Calculated properties

Compound; Symmetry; Case; Functional; Remark; Result
PuPt2Si2; P4/nmm, No. 129; (100)-oriented surface, 4.2 Å film; r2SCAN; not the ground state; work function φ 4.3 eV
TaTi6Nb5Al12; I4mm; -; r2SCAN; -; "ρ_calc 5.306 g/cm3; mean nearest-neighbour distance 2.820 Å; unit cell dimension a 3.988 Å; lattice parameter c 49.46 Å; mean bond length at the Nb site for 12-fold coordination 2.868 Å; mean bond length at the Ta site for 12-fold coordination 2.865 Å"
Mg2RuPt9; P4/mmm; Ir substituting for Pt (site 3 of 4), 1 in 18; OFR2; doubtful: it includes the strain energy of another functional's geometry; substitutional energy 0.7 eV
YAg8; I4/mmm, No. 139; (101)-oriented surface, 7.6 Å film; r2SCAN; doubtful; density of states within about 0.2 eV of the Fermi energy 0.490 states/eV per atom
Ta2NbVN4; Pmm2, No. 25; N-site O (O_N) (next to 1 Nb, 3 Ta and 2 V), 1 in 16; r2SCAN; -; density of states within about 0.4 eV of the Fermi energy 0.127 states/eV per atom
V5RhPt4; P4/mmm, No. 123; (101)-oriented surface, 10.6 Å film; r2SCAN; -; "mean nearest-neighbour distance 2.526 Å; film thickness t from the outermost nuclear positions 10.06 Å; separation of the closest pair of atoms 2.328 Å"
Cr5Fe3; Cmmm, No. 65; -; PBEsol; -; computed E_gap 0.0 eV
Hf2PtSi2; P4/mbm, No. 127; -; r2SCAN; -; volume per atom 16 Å³ per atom
NaPdTl2F6; I4/mmm, No. 139; (100)-oriented surface, 5.9 Å film; r2SCAN; -; density of states within about 0.2 eV of the Fermi energy 0.517 states/eV per atom
SrCuAsF; P4/nmm, No. 129; -; HSE06; -; computed E_gap 0.0 eV
ZnCdSe4; P21/c; -; LDA; -; ΔHf -0.3 eV atom⁻¹
MgMo2Ni2Rh; I4mm, No. 107; -; PBEsol; -; density of states within about 0.4 eV of the Fermi energy 0.718 states/eV per atom
MoCoGa; F-43m, No. 216; (110)-oriented surface, 7.9 Å film; r2SCAN+rVV10; -; work function φ 4.5 eV
LiO; Pnma, No. 62; (001)-oriented surface, 12.3 Å film; r2SCAN+rVV10; -; ionization potential (IP) 4.1 eV
Sc2Co2Si; Immm, No. 71; (100)-oriented surface, 7.5 Å film; HISS; doubtful: it includes the strain energy of another functional's geometry; surface energy σ 1.9 J/m2
CdHg2ZnS4; I-42m, No. 121; -; mBEEF; -; CBM effective mass 0.11 m_e
MgHfAs2; R3m, No. 160; (11-20)-oriented surface, 5.7 Å film; BEEF-vdW; -; density of states within about 0.2 eV of the Fermi energy 0.320 states/eV per atom
Pd4Pt4SiGe3; I4mm, No. 107; -; r2SCAN; -; computed E_gap 0.0 eV
Sr2InGa3S8; P222, No. 16; -; LDA; doubtful: it includes the strain energy of another functional's geometry; ΔHf -1.2 eV atom⁻¹
TaWMo2S8; Pm, No. 6; neutral Mo on the S site (Mo_S) (site 5 of 8), 24-atom cell; GFN1-xTB (tight binding); doubtful: it relaxed to a cell whose proportions differ from the given one's by over 8%; density of states within about 0.4 eV of the Fermi energy 0.424 states/eV per atom
γ-Ti3O5; -; O-site P (P_O) (site 1 of 3), 1 in 20; HSE12; -; density of states within about 0.4 eV of the Fermi energy 0.185 states/eV per atom
scheelite-type LuVO4; -; Lu-site Ta (Ta_Lu), 1 in 4; PBEsol; -; "total spin magnetic moment of the cell 1.998 μ_B; max. atomic spin moment ms 0.606 μ_B"
AsSeCl; C2/m, No. 12; neutral vacancy on the Se sublattice (V_Se), 36-atom cell, from the pure elements; LDA; doubtful: it includes the strain energy of another functional's geometry; E_form 1.2 eV
CdHg4Se3Te2; Imm2, No. 44; (100)-oriented surface, 4.5 Å film; r2SCAN; -; ionization potential (IP) 5.4 eV
BaWO4; C2/c, No. 15; W-site Co (Co_W), 1 in 4; BLYP; doubtful; computed widest band gap in the vicinity of the Fermi level 1.812 eV
MgCd3Zn2O6; Cm, No. 8; Zn-site Al (Al_Zn) (site 1 of 2), 1 in 4; r2SCAN; -; "unit cell dimension a 18.62 Å; cell length b 3.379 Å; lattice parameter c 5.202 Å; mean dopant-site bond length (CN = 4) 1.795 Å; change in cell volume per atom -1.203 %"
MgZr3; P4/mmm, No. 123; neutral vacancy on the Zr sublattice (V_Zr) (next to 4 Mg and 8 Zr), 36-atom cell; mBEEF; -; density of states within about 0.4 eV of the Fermi energy 0.975 states/eV per atom
SrSn2Te3; Immm; (010) surface, 9.6 Å film; HSE06; -; ionization potential (IP) 4.4 eV
CsPbSe3; P-1; -; HSE06; -; volume per atom 40 Å³ per atom
Mn3ReO6; P21/c, No. 14; -; r2SCAN+rVV10; "not the ground state; doubtful: it includes the strain energy of another functional's geometry"; ΔHf -1.9 eV atom⁻¹
H4CrO2Cl2; C2/m, No. 12; O-site S (S_O), 1 in 6; PBEsol; not the ground state; "total spin magnetic moment of the cell 12 μ_B; max. atomic spin moment ms 3.195 μ_B"
Ti5Ni3; P4/mmm, No. 123; (110)-oriented surface, 8.4 Å film; HSE06; -; density of states within about 0.2 eV of the Fermi energy 0.637 states/eV per atom